DFT results

NaO₄I (No. 15), sodium-site lithium (LiNa), sublattice concentration 1/4
functional: PET-OMAD-S (machine-learned potential)
ΔE_sub: 0.19 eV

SrIr2Ge2 (I4/mmm), Ru substituting for Ir, 1 in 10
functional: optB88-vdW
remark: doubtful: it includes the strain energy of another functional's geometry
ΔE_sub: 0.10 eV

Ta6C3N (R3), B substituting for C (site 3 of 3), 1 in 12
functional: rev-vdW-DF2
remark: doubtful: it includes the strain energy of another functional's geometry
ΔE_sub: 0.45 eV

cubic yttrium oxide, yttrium-site indium (InY) (site 1 of 2), sublattice concentration 1/16
functional: DFT (PBEsol)
ΔE_sub: 5.30 eV